Calculated properties

crystal, symmetry, theory, formation energy [eV/atom]
monoclinic Nb2Ba2O7, C2/m, DFT (PBEsol), -2.89
tetragonal AlSc2Cu3SiSe8, P-4, DFT (r2SCAN), -0.90
Sr2Pd3AuSnGe3, Cm, PET-OMAD-S (machine-learned potential), -0.68
tetragonal In4AuPd, P4/mmm, r2SCAN+D3(BJ)-ATM, -0.40